formula & symmetry & case & method & electron affinity χ [eV] \\
\hline
alpha-quartz GeO$_{2}$ & No. 154 & (0001) slab, 19.0 Å slab & HSE06@PBE & 4.48 \\
Sr$_{4}$CuCoN$_{4}$ & No. 12 & (100) slab, 12.4 Å slab & GGA-PBEsol & 1.92 \\
hexagonal diamond Sn & P63/mmc & (0001) surface, 3.9 Å film, hydrogen-capped & r²SCAN+D3(BJ) & 4.37 \\
BiSbSe$_{2}$Te & - & 2D sheet & HSE06@PBE & 4.45 \\